Computed values

reaction Ru(dmbd)(CO)3* → Ru(CH3C(CH)C(CH2)CH3)(CO)3* + H* on Ru(0001) precovered with 7.5 NH per nm², 1.59 nm² cell, dmbd: 2,3-dimethylbutadiene / harmonic transition-state theory on r²SCAN+rVV10//rev-vdW-DF2 (remark: the same calculation in rev-vdW-DF2 missed its lab check on clean surfaces' barriers; may be too fast, as any rise to the separated fragments isn't counted) / log10 k_fwd (s⁻¹) at 200 °C: 3.0 / log10 k_fwd (s⁻¹) at 300 °C: 5.0 / log10 k_fwd (s⁻¹) at 400 °C: 6.3 / log10 of the reactive uptake coefficient at 300 °C, excluding site blocking by the layer: 0.0
reaction MoCp(CO)2* → Mo(CO)2* + (Cp)* on Mo(321) / harmonic transition-state theory on RPBE//rev-vdW-DF2 (remark: the saddle has no imaginary mode on a rigid slab; the barrier may be too low, as DFT didn't follow the whole path; the saddle is mainly another motion than the bond's breaking) / log10 k_fwd (s⁻¹) at 200 °C: 10.6 / log10 k_fwd (s⁻¹) at 300 °C: 11.0 / log10 k_fwd (s⁻¹) at 400 °C: 11.3 / log10 of the reverse rate coefficient in s⁻¹ per surface site at 300 °C, for unit coverages of the reacting species: 5.0